Computed values

RPBE ΔSCF on r2SCAN+rVV10 geometries predicts that a surface Ru atom (bonded to 6 Al and 4 Ru, and to Zn of the adsorbate; level with the adsorbate-free surface's top heavy atom; one of 2 alike) beside reacted ZnEt2 (split into C2H5Zn (on Ru) and C2H5 (on Ru)) on bare (110) face of RuAl (coverage 1.00 per nm²) (remark: its lab check passed, but had no case like this; other products may be lower) has a ruthenium 3d5/2 core-electron binding energy shift (ΔCEBE) from the same level in the substrate of -0.14 eV.